Calculated properties

Calculations on Ge2As2O [Cmc21] with SevenNet-l3i5 (machine-learned potential) (remark: without LO-TO splitting) yield a highest optical phonon frequency at Γ of 556 1/cm.
Calculations on Bi$_{2}$S$_{2}$Te [C2/m] (ε_[100] = -0.75%, uniaxial) with rev-vdW-DF2 (remark: without LO-TO splitting) yield a highest optical phonon frequency at Γ of 234 1/cm.